DFT results

Task: estimate the r2SCAN on HSE06 geometries result for Ta on Ge's site in diamond-cubic Ge [Fd-3m] (at the measured lattice, charge -1, spin 1, about Td symmetry, nucleus: Ge with 4 Ge at 2.44 to 2.45 Å, 6.19 Å from the atom with the most spin, mean of 12 alike) (remark: the isotropic part lacks core polarization).
Answer: isotropic ⁷³Ge hyperfine coupling a -0.57 MHz and axial ⁷³Ge hyperfine coupling b (A∥ = a + 2b) -0.09 MHz